Calculated properties

* C1 Mo3 N5 Ta3 [No. 3]: r2SCAN meta-GGA average nearest-neighbor distance around N (CN = 6) 2.205 Å, average nearest-neighbor distance around C (CN = 6) 2.206 Å